alpha-Zn3BO7P, for T = 300 K | r2SCAN | third-order force as a percentage of the second-order force for classical thermal displacements: 14 | 4ph percentage of the scattering rate of heat-carrying modes: 25 | off-diagonal contribution to lattice thermal conductivity in percent: 28